crystal & space group & system & functional & surface energy [J/m²] \\
\hline
monoclinic In4PAs3 & #8 & (0 1 0) slab, 6.4-Å-thick slab & r2SCAN meta-GGA & 0.64 \\